Calculated properties

1. trigonal Cs₃Na₃Bi₂ [#156]: HSE06 mean atomic volume 46.3 Å3/atom
2. Cd5Cu3 [I4mm]: PBEsol mean atomic volume 16.7 Å3/atom
3. hexagonal LaNiGe [#194]: PBEsol mean atomic volume 20.5 Å3/atom
4. tetragonal Ba₂Y₂Sn₂O [#139]: PBEsol mean atomic volume 29.3 Å3/atom